Q: What does HSE06 hybrid DFT give for gamma-TeO2 (P212121) (ε_[001] = +2%, uniaxial)?
A: The absorption edge at α = 10 μm⁻¹ is 4.718 eV, the R at 589 nm is 11.52 %, the refractive index at 589 nm is 2.027, the k (589 nm) is 0.000, the refractive index at 193 nm is 2.179 and the k (193 nm) is 0.943.
Experimentally, unstrained TeO2 (phase not stated) has a refractive index of 2.26 (at 633 nm, circularly polarised light).

Task: estimate the r2SCAN meta-GGA result for Y4GaScN6 (C2/m).
Answer: computed E_g^dir 1.670 eV

Q: What does PBEsol+D3(BJ) give for B2PN (I-42d)?
A: The computed E_g^dir is 2.200 eV.

Task: estimate the AM05 result for Zr4TaC4 (I4/m) (remark: doubtful: it includes the strain energy of another functional's geometry).
Answer: E_form -0.78 eV per atom

Q: What does BLYP+D3 give for CaH2 (Fm-3m) (under biaxial strain of -0.5% in the (001) plane)?
A: The strain energy E_s is 0.201 meV per atom and the mean in-plane stress (negative in compression) is -0.497 GPa.

Task: estimate the r²SCAN+rVV10 result for PtMo2Te3Se3 (R3).
Answer: DOS near E_F (about ±0.2 eV) 0.697 states/eV per atom

Q: What does r²SCAN+rVV10 give for GeTeSe (P-3m1)?
A: The volume per atom is 25.7 Å3/atom.

Q: What does r2SCAN meta-GGA give for Ba2MgUO6 (Fm-3m) (+3% biaxial strain in the (111) plane)?
A: The length of lattice vector a is 8.510 Å, the density is 6.832 g cm⁻³, the average nearest-neighbor distance is 2.272 Å, the shortest Ba–neighbor distance in the first coordination shell is 2.943 Å, the longest Ba bond length in the first coordination shell is 3.056 Å and the relative change in the (111) interplanar spacing is -1.818 %.
When unstrained Ba2MgUO6 (Fm-3m) is measured, a = 8.379 Å.